{"formula": "GaNi₉Fe₂", "sg": "No. 123", "xc": "r2SCAN meta-GGA", "spectral width of the indefinite-permittivity range [eV]": 0.00, "average interband contribution to Im(ε) in the 800–2500 nm range": 46}